1. beta-silicon nitride, O$_{i}$–O$_{i}$ complex, charge -1, spin 1/2, about C1 symmetry, nucleus: N with 1 N at 1.36 Å and 2 Si at 1.73 to 1.75 Å, 1.36 Å from the atom with the most spin: r2SCAN on HSE06 geometries net spin on the atom (in its Voronoi cell) 0.082 electrons
2. t-Hf$_{0.5}$Zr$_{0.5}$O$_2$ (101) slab in vacuum (P42/nmc, 6 cation layers), indexed on a 3.6 × 3.6 × 5.2 Å cell, Hf and Zr in alternate planes, bare, doped with 1 Ge for Hf per 45 Å² cell, dopants in the middle layers: r2SCAN+rVV10 (remark: not checked against measurements) solution energy (taking up rutile GeO2 and giving off monoclinic HfO2) 0.154 eV per Ge, magnitude of the change on doping in the vacuum-level step 0.03 eV
3. 3C-SiC (space group F-43m), Li on C's site, charge +3, Li relaxed off the site, like an interstitial beside a vacancy, no free-carrier scattering, 1e20 defects/cm³: HSE06 (partly with r2SCAN force constants) + T-matrix and Boltzmann transport (remark: the same calculation in r2SCAN missed its lab check on dopants that give free carriers; the defect's scattering is probably a little low; from a small supercell, whose images affect the defect strongly) mean phonon-defect scattering rate from the force-constant change alone (2 THz) 0.48 ns⁻¹, mean phonon-defect scattering rate from the force-constant change alone (3 THz) 3.7 ns⁻¹, mean phonon-defect scattering rate from the force-constant change alone (4 THz) 27 ns⁻¹, mean phonon-defect scattering rate from the force-constant change alone (6 THz) 270 ns⁻¹, mean phonon-defect scattering rate from the force-constant change alone (8 THz) 140 ns⁻¹, mean phonon-defect scattering rate from the force-constant change alone (12 THz) 130 ns⁻¹
4. Al substituting for Si at the Σ5 (210)[001] symmetric tilt grain boundary in fluorite NiSi2, substituting for Si 2.3 Å from the boundary plane, one solute atom per 1.30 nm²: DFT-r2SCAN (remark: not checked against measurements) segregation energy from a substitutional site in bulk NiSi2 (negative if bound) 0.04 eV
5. Sc + Te system (two neutral atoms in free space), lowest electronic state found, relative to the separate atoms: scalar-relativistic PBE0 (remark: not checked against measurements) interaction energy (1.2 Å apart) 80.14 eV, interaction energy (1.3 Å apart) 54.00 eV, interaction energy (1.4 Å apart) 36.68 eV, interaction energy (1.5 Å apart) 24.69 eV, interaction energy (1.6 Å apart) 15.89 eV, interaction energy (1.8 Å apart) 5.092 eV
6. Si(100)-(2×1):Cl with one Cl on each dimer atom, etch step (*Ge)SiCl3 + HCl(g) → *GeH + SiCl4(g) (HCl breaking the last Si-Ge back bond; once the site has reacted with 2 Cl2; Ge in place of two of the site's Si neighbours), 1.18 nm² cell: transition-state theory on RPBE//r2SCAN+rVV10 (remark: r2SCAN+rVV10 missed its lab check on barriers; a higher saddle may lie on the way; a lower path may exist; includes the strain of a crowded layer; other bonds change too) log10 of the rate of crossing the barrier in s⁻¹ (from the gas at 1 Torr, per free site, 25 °C) -0.1, log10 of the rate of crossing the barrier in s⁻¹ (from the gas at 1 Torr, per free site, 250 °C) 1.3, log10 of the rate of crossing the barrier in s⁻¹ (from the gas at 1 Torr, per free site, 600 °C) 2.2
7. the aqueous cleavage of the Zr-N bond of Zr(OH)3-NHZr(OH)3 (a cluster model of the oxidised surface of a nitride of Zr) by HF, 3 further explicit waters, etchant at 1 mol/L, a path on which the metal first binds the new group: LC-ωPBE-D3(BJ)/SMD//B3LYP-D4 (remark: this method missed its lab check; includes the metal's uptake of water; the metal may hold too few waters; forms with a further bridge, which can be much lower, were left out) Gibbs energy of the reactant complex relative to the separated reactants (25 °C) -144.6 kJ/mol, Gibbs energy of the first transition state relative to the separated reactants (Zr-F forms, 25 °C) -121.3 kJ/mol, Gibbs energy of the intermediate relative to the separated reactants (with the bond whole and a new group other than water on the metal, 25 °C) -174.4 kJ/mol, Gibbs energy of the product complex relative to the separated reactants (25 °C) -230.0 kJ/mol
8. single Sn-for-Al substitution 4.3 Å under the mixed Al–Rh termination of RhAl(110): r2SCAN+rVV10 on rescaled rev-vdW-DF2 geometries (remark: the same calculation in rev-vdW-DF2 missed its lab check on pure metals) substitution energy (Sn taken from solid α-Sn, Al returned to solid Al) 2.22 eV
9. Ru (ruthenium metal) (space group P6$_3$/mmc), under a constant hydrostatic pressure of 4 GPa, in tension along [2-1-10], other stresses relaxed, stress and strain counted from the hydrostatic state: DFT-r2SCAN distance between the Ru-Ru neighbours that the load stretches most (at 12.5% tensile strain) 3.030 Å, distance between the Ru-Ru neighbours that the load stretches most (at 13.8% tensile strain) 3.064 Å, distance between the Ru-Ru neighbours that the load stretches most (at 15% tensile strain) 3.097 Å
10. bare Ir(111) substrate, ordered monolayer of the phosphonic acid C12H27O3P (R-PO(OH)2 → RPO3H* + ½ H2, R = dodecyl), 3.93 molecules per nm², 1 per cell: rev-vdW-DF2 (remark: not checked against measurements) work function of the uncoated surface 5.78 eV
11. the reaction CNH* → CN* + H* on Si-terminated Mo3Si(110): harmonic transition-state theory on RPBE//rev-vdW-DF2 log10 of the forward rate constant in s⁻¹ (200 °C) 2.2, log10 of the forward rate constant in s⁻¹ (300 °C) 3.8, log10 of the forward rate constant in s⁻¹ (400 °C) 5.0, log10 of the backward rate constant in s⁻¹ (300 °C, per site at unit coverages) 10.4
12. t-phase (P42/nmc) Hf$_{0.5}$Zr$_{0.5}$O$_2$ with an uncompensated O-vacancy concentration of 1.56% of O sites, clamped to the polar phase's (111) plane at +2% biaxial strain, in its own lowest orientation, one quasi-random Hf16Zr16O63 cell: DFT-PBEsol (remark: not checked against measurements; the tetragonal cell is distorted, and is tetragonal only on average) mean optical permittivity 5.50